Simulation summary

crystal  space group  system  theory  remark  result
gaseous GeMe(CF3)⁻  -  doublet, anion of: methyl(trifluoromethyl)germanium  ωB97X-D3(BJ)  -  Hirshfeld partial charge on germanium -0.31 e; Hirshfeld charge of the methyl ligand -0.28 e; Hirshfeld charge on the CF₃ group -0.41 e; Ge Hirshfeld spin population 0.83; Hirshfeld spin population on the methyl ligand 0.08; Hirshfeld spin population on the CF3 ligand 0.09
Si(100)-(2×1), with one F on each dimer atom  -  etch step F2(g) → F (on a further Si and a further Si) + F (on a further Si), with the surface's Si-Si parted (the first reaction of F2 near the Ge-Si back bond of (*Si)GeF3; once the site has reacted with 2 F2; Ge in place of the reacting Si atom), 1.18 nm² cell  r²SCAN+rVV10  the saddle may be that of another motion  zero-point correction to the activation barrier from the adsorbed state 0.00 eV; change in zero-point energy from the separated reactants to the transition state 0.02 eV
reaction Ru(dmbd)(CO)3* → Ru(dmbd)(CO)2* + CO* on Ru(0001) precovered with 3.8 NH per nm²  -  1.59 nm² cell, dmbd: 2,3-dimethylbutadiene  RPBE//rev-vdW-DF2  -  Ea from the adsorbed reactant 0.19 eV; transition-state energy relative to the gas-phase reactant 0.11 eV
WO2Cl + HCl abstraction channel of the gas-phase H + WO2Cl2 reaction  -  -  PBE0-D3(BJ)//ωB97X-D3(BJ)  the same calculation in ωB97M-V missed its lab check on activation energies; the saddle lies below the separated products; strong spin-orbit coupling is left out  doublet TS enthalpy relative to isolated reactants (T = 298 K) 12.4 kJ/mol
rutile (titanium(IV) oxide)  -  K interstitial  r²SCAN with HSE06 band edges + a polaron self-interaction correction  a lower state may be missing  0–0 transition energy for hole capture starting from charge state 0 3.18 eV; reorganization energy for hole capture by the q = 0 defect 0.69 eV; ⟨ħω⟩ (h⁺ capture, initial q = 0) 80 meV; Huang–Rhys factor S (lower bound, hole capture, q = 0) 8.6; classical activation energy for non-radiative capture of a hole by the defect with charge 0 2.26 eV; emission linewidth at room temperature for hole capture by the 0 charge state 0.58 eV
wurtzite Al0.67Sc0.33N(0001) capacitor with short-circuited Pt(111) electrodes  -  8 cation planes thick, ordered alloy with zigzag chains of the rarer cation, fcc Pt strained to fit the film, abrupt single-domain model, with 1/3 N removed for each outermost cation at its top interface, polarized toward the top interface, planes counted from the interface that the polarization points away from  r²SCAN+rVV10  not checked against measurements  Bader charge averaged over the cations in cation plane 7 2.23 e; Bader charge averaged over the cations in cation plane 8 2.07 e
amorphous Al2O3 with 7.2 OH per nm²  -  inhibitor layer of hexafluoroacetylacetone (enol) (bound by Hhfac + OH* → C5HO2F6* + H2O), 1.11 nm² cell  rev-vdW-DF2//r²SCAN+rVV10  r2SCAN+rVV10 missed its lab check on layers' densities and losses; one patch of a glass that a learned potential made; the slab has a lower form  saturation coverage, until sites run out or further molecules gain over 1.0 eV less than the first 1.8 molecules per nm²
gaseous GaCpCl2  -  name: dichloro(cyclopentadienyl)gallium  ωB97M-V//ωB97X-D3(BJ)  -  C 2p contribution to the orbital from which the electron is removed in vertical ionisation 88 %; Cl 3p contribution to the orbital from which the electron is removed in vertical ionisation 7 %; r_rms of the orbital vacated on vertical ionisation 1.9 angstrom
HfZrO4  Pc  interstitial N, polar orthorhombic phase, Hf and Zr in alternate (001) planes, charge +1, C1 symmetry, local vibrational mode: the only one  DFT (r2SCAN)  -  proportion of the vibrational mode's kinetic energy localised on the nitrogen of the defect 0.67; fraction of the mode's kinetic energy on one O atom 1.40 Å from the defect N atom 0.26; fraction of the mode's kinetic energy on one O atom 1.51 Å from the defect N atom 0.06
Hf-substituted R3m InGaZnO4 (Zn-site fraction 6.25%, dopant density 7.7×10²⁰ cm⁻³)  -  layered Ga/Zn ordering, periodically repeated neutral impurities, r2SCAN lattice of the pure host crystal, spin-orbit coupling not included  TASK on r²SCAN geometries  not checked against measurements  doped-to-undoped band velocity ratio at the Fermi surface, corrected for supercell band folding 1; Bloch character of the unfolded band at the Fermi energy 99 %; Hf-derived fraction of the band at the Fermi level EF 0.5 %; replaced-atom character of the undoped band at the Fermi surface 0.5 %
unsupported 6-cation-layer HfO2 (100) slab cleaved from the monoclinic P21/c phase  -  with 2 adsorbed HF per face in a 27 Å² surface unit cell  r²SCAN+rVV10  not checked against measurements  diagonal component of the surface stress tensor along the 5.18 Å cell edge (tension positive) -0.53 N/m; surface stress f⊥ (perpendicular to the 5.18 Å cell edge, positive for tension) 0.96 N/m; surface shear stress magnitude along the 5.18 Å cell vector 0.00 N/m
gas-phase formation of NbH(CH3)3Cl and BH2Cl from Nb(CH3)3Cl2 and BH3 via ligand exchange  -  -  collision-limit rate theory on r²SCAN-D4//ωB97X-D3(BJ)  not checked against measurements; no saddle was found, and the real rate may be far lower; the pair may be trapped as a complex  log10 k∞ at 100 °C (upper limit, k∞ in cm³ molecule⁻¹ s⁻¹) -18.1; log10 k∞ at 200 °C (upper limit, k∞ in cm³ molecule⁻¹ s⁻¹) -15.8; log10 k∞ at 300 °C (upper limit, k∞ in cm³ molecule⁻¹ s⁻¹) -14.3; log10 k∞ at 400 °C (upper limit, k∞ in cm³ molecule⁻¹ s⁻¹) -13.3
CH3I adsorbed on Mo(321)  -  -  detailed balance with unit sticking on rev-vdW-DF2  this method missed its lab check on binding energies  log10 of the rate constant for desorption in s⁻¹ at 200 °C 1.8; log10 of the rate constant for desorption in s⁻¹ at 300 °C 4.0; log10 of the rate constant for desorption in s⁻¹ at 400 °C 5.6
the aqueous conversion of [Cd(NO3)(H2O)5]⁺ (distorted pentagonal bipyramidal, singlet, ligand bound by 2 O) to [Cd(NO3)(H2O)4]⁺ (octahedral, singlet, ligand bound by 2 O)  -  balanced by liquid water; ligand, in any protonation state: nitrate  LC-ωPBE-D3(BJ)/SMD//B3LYP-D4 with no outer waters  not checked against measurements  standard-state Gibbs free energy change (25 °C) 3.4 kJ/mol
Ag_6 supported on single-layer h-BN  -  lowest-energy isomer identified, without surface reaction  DFT (PBEsol)  the same calculation in r2SCAN+rVV10 missed its lab check; the program warned about an electronic state  detachment energy of one atom to an isolated adatom 2.49 eV
hydroxylated monoclinic ZrO2(-111) surface bearing 4.5 bridging OH/nm², after 0.8 OH/nm² were substituted by Cl  -  1.33 nm² slab cell  r²SCAN+rVV10  -  E_vac(modified) − E_vac(unmodified), each relative to the potential deep in the slab 0.31 eV
amorphous In2O3  -  O atom (bonded to 4 In at 2.11 to 2.35 Å), defect-free, quenched sample 4  LAK on r²SCAN geometries  such values missed their lab check; a learned potential made the glass  nuclear quadrupole coupling constant C_Q of ¹⁷O 2.92 MHz
polar orthorhombic (Pca21) ZrO2 with La on 3.12% of the cation sites, Al on 3.12% of the cation sites and compensating vacancies on 1.56% of the O sites  -  stress-free, one quasi-random Zr30LaAlO63 cell, single domain, axis 1 the long one and 3 along the polarization as counted from fluorite  r²SCAN+rVV10  not checked against measurements  piezo coefficient d33 -3.6 pm/V; piezo coefficient d31 -1.5 pm/V; piezo coefficient d32 -4.3 pm/V; piezo coefficient d15 -2.4 pm/V; piezo coefficient d24 7.0 pm/V; piezoelectric strain coefficient d33,f of a laterally clamped film, along c -5.46 pm/V
single gas-phase pair of neutral O and Tc atoms  -  lowest electronic state found, unrestricted calculation  scalar-relativistic ωB97M-V  unlike r2SCAN's  net number of unpaired spins at a separation of 0.15 Å 1; net number of unpaired spins at a separation of 1.5 Å 1
pristine Cu(111)  -  methoxo(methyl)bis(methylcyclopentadienyl)hafnium adsorbed on a full inhibitor layer of aniline (bound by aniline → C6H6N* + ½ H2; 5.4 per nm²), at a gas pressure of 10 Pa, in a 1.48 nm² simulation cell  transition-state theory on r²SCAN+rVV10  not checked against measurements; with estimated vibrations  common logarithm of the fraction of sites occupied by the intact molecule at equilibrium at 250 °C, disregarding reactions -9.9
t-phase (P42/nmc) HfO2 with La and Ce dopants on 6.25% and 3.12% of the cation sites and compensating vacancies on 1.56% of the O sublattice  -  zero pressure, one Hf29La2CeO63 SQS  r²SCAN+rVV10  the tetragonal cell is distorted, and is tetragonal only on average  average effective coordination number of O 3.4; average first-shell bond length of O 2.149 angstrom
aqueous SiH(GeH3)(OH)-GeH3 + F⁻ reaction (Si–Ge cleavage, SiGe cluster model)  -  associative pathway, 3 additional explicit waters, etchant concentration 1 mol/L  B3LYP-D4/C-PCM  this method missed its lab check; ωB97M-V's barriers for Ge and SiGe are far above those from measured etch rates  free energy difference at 25 °C between the two points that fix the ωB97M-V barrier (upper minus lower) 47.7 kJ/mol
isolated Au⁰–Au⁰ atom pair  -  zero of energy at infinitely separated atoms, lowest electronic state obtained  scalar-relativistic Hartree-Fock  not checked against measurements  pair potential V(r) at r = 0.45 Å 8163.2 eV; pair potential V(r) at r = 0.5 Å 5654.1 eV; pair potential V(r) at r = 0.6 Å 2937.1 eV; pair potential V(r) at r = 0.7 Å 1645.4 eV; pair potential V(r) at r = 0.8 Å 961.8 eV; pair potential V(r) at r = 0.9 Å 581.4 eV
gaseous TiH  -  name: titanium monohydride  ωB97M-V//ωB97X-D3(BJ)  the doublet is spin-contaminated, so the true gap may differ much  relative electronic energy of the doublet state (quartet = 0) 0.35 eV
gaseous Mo(C4H6)(CO)3  -  name: (butadiene)tricarbonylmolybdenum  r²SCAN-D4//ωB97X-D3(BJ)  not checked against measurements  VIE 7.81 eV; adiabatic ionization energy (AIE) 7.58 eV; EA (vertical) 1.41 eV; adiabatic electron affinity 1.79 eV; vertical detachment energy (VDE) of the anion 2.00 eV
LaTe2  Pma2  r2SCAN structure, axes b < a < c  HSE06 + Boltzmann transport with a constant relaxation time  the same calculation in r2SCAN missed its lab check on Hall coefficients for a constant mean free path; without dispersion, so weakly bound layers or chains may lie too far apart; its Fermi surface is small, so slight doping could change this greatly; so anisotropic that a polycrystal's value can lie far from the mean  ordinary RH (B ∥ a, B → 0, 295 K) -1530 ×10⁻¹⁰ m³/C; 295 K ordinary Hall coeff. (low field, B along b, − for electrons, + for holes) -754 ×10⁻¹⁰ m³/C; low-field ordinary Hall coefficient RH at 295 K for B ∥ c 139 ×10⁻¹⁰ m³/C; ordinary Hall effect (OHE) coefficient averaged over orientations at 295 K (weak field, negative for electrons) -715 ×10⁻¹⁰ m³/C
N on O's site in amorphous In-Ga-Zn oxide (In:Ga:Zn = 1:4:1)  -  at an O site originally bonded to Zn at 1.96 Å, Zn at 1.98 Å, Ga at 2.02 Å, In at 2.17 Å, Fermi level at the conduction band minimum, against ½N2 and ½O2  HISS  a learned potential made the glass; not checked against measurements, and a related check on crystals missed; one site in one model; includes a lasting rearrangement of the glass  formation energy in charge state +1 6.20 eV
Cu substituting for Al at the coincidence interface of Al-terminated θ-CuAl2(001) with TiN(001)  -  single antisite per 0.72 nm², domain-matched 1:4 in surface cells, rotated 0°, residual strain of 0.3% and 0.3% in the TiN  DFT (r2SCAN)  not checked against measurements; an idealized interface, with no sites tried inside the TiN  surface segregation energy of an antisite defect in bulk CuAl2 to the CuAl2 fracture surface, negative if bound -0.21 eV
alpha-trisilicon tetranitride  -  O interstitial, atoms exchanged with reservoirs of the pure elements  rev-vdW-DF2 with HSE06 band edges  a lower state may be missing; not checked against measurements  midgap formation energy 0.24 eV; favored charge state for the Fermi level at the gap center -2 e
Si(001)-(2×1):H  -  reaction BCl3(g) + H* → BCl2* + HCl(g) (exchange with a surface group; the two bonds swap partners) at a surface Ge atom next to Si, in-plane supercell area 2.36 nm²  transition-state theory on ωB97M-V//r²SCAN+rVV10 with a CCSD(T) cluster correction  not checked against measurements  log10 of the rate constant in s⁻¹ from the adsorbed state at 800 °C 5.1
a single Cu adatom on Co(0001) with a quarter monolayer of S  -  -  transition-state theory on RPBE  not checked against measurements; the added element's arrangement is assumed  per-path rate constant for hopping in the lowest-barrier direction at 25 °C 5000 s⁻¹; per-path rate constant for hopping in the lowest-barrier direction at 100 °C 280000 s⁻¹; per-path rate constant for hopping in the lowest-barrier direction at 250 °C 2.7e+07 s⁻¹; per-path rate constant for hopping in the lowest-barrier direction at 400 °C 3.4e+08 s⁻¹
a-InZnO (In:Zn = 1:5)  -  O atom (bonded to 4 Zn; 2.97 Å from the defect) at an O vacancy holding one H (charge +1; as H on metal; the missing O was bonded to 4 Zn; nearest metals Zn at 1.8 Å, Zn at 1.8 Å, Zn at 2.4 Å, Zn at 2.9 Å and Zn at 3.1 Å)  LAK on r²SCAN geometries  such values missed their lab check; a learned potential made the glass; the sign means little, as η is near 1  nuclear quadrupole coupling constant C_Q of ¹⁷O 1.68 MHz